Computed values

Within hybrid DFT (HSE06), AlY<sub>4</sub>Zn<sub>5</sub> (No. 38) (remark: doubtful: it includes the strain energy of another functional's geometry) is found to have an energy of mixing from Y2Al3 and Y2Zn3 in the Cmcm structure of -5.620 meV/atom.